AgTlSe in Pnma, orthorhombic by PBE => hole mass (harmonic mean over directions) 0.520 m_e
Na₄RuO₄ in I4/m, tetragonal by LAK => hole mass (harmonic mean over directions) 4.375 m_e, largest spin moment on one atom 1.307 μB
K₄AgAuBi₂ in C2/m, monoclinic, biaxially strained by +0.5% in the (100) plane by PBE+D3(BJ) (remark: doubtful) => hole mass (harmonic mean over directions) 1.338 m_e
Pb₄S₂SeTe in R3m, rhombohedral by PBE (remark: doubtful) => hole mass (harmonic mean over directions) 0.146 m_e
YLuO3 in P3m1, +3% biaxial strain in the (0001) plane by PBE => hole mass (harmonic mean over directions) 0.911 m_e, energy relative to the unstrained cell 19.53 meV/atom, mean in-plane stress, positive in tension 7.555 GPa
HfSiC₂ in P3m1, trigonal by rev-vdW-DF2 => hole mass (harmonic mean over directions) 0.501 m_e
4H-SiC, (11-20) plane strained biaxially by +2%, remaining dimensions unchanged by r2SCAN => hole mass (harmonic mean over directions) 0.608 m_e [experiment: unstrained SiC (4H, P63mc): hole mass = 1 m_e (300 K)]
CdSn₅S₆ in Pm, monoclinic, biaxially strained by +0.75% in the (010) plane by r2SCAN => hole mass (harmonic mean over directions) 0.365 m_e
B2 CsH by r2SCAN => hole mass (harmonic mean over directions) 0.533 m_e
TaVNb₂O₁₀ in Cm, monoclinic, P = 2.5 GPa by PBEsol => hole mass (harmonic mean over directions) 2.245 m_e
Sc₃In₂N₅ in R-3m, rhombohedral by SCAN => hole mass (harmonic mean over directions) 0.417 m_e
InGa₂Al₂P₅ in R3m, rhombohedral, (11-20) plane strained biaxially by +3%, remaining dimensions unchanged by PBE => hole mass (harmonic mean over directions) 0.254 m_e, energy relative to the unstrained cell 21.55 meV/atom, mean in-plane stress, positive in tension 4.836 GPa
SnS, sheet by MS2 (remark: doubtful) => hole mass (harmonic mean over directions) 0.266 m_e
Li₄TaBiNb₂O₁₂ in R3, rhombohedral, +3% strain along [0001], no Poisson relaxation by rev-vdW-DF2 => hole mass (harmonic mean over directions) 2.176 m_e
Pb₂ZrGeN₄ in Cm, monoclinic, biaxially strained by -2% in the (100) plane by PBEsol => hole mass (harmonic mean over directions) 0.701 m_e, energy relative to the unstrained cell 6.373 meV/atom, mean in-plane stress, positive in tension -3.041 GPa
W₄SeTe₇ in P3m1, trigonal by PBEsol => hole mass (harmonic mean over directions) 1.341 m_e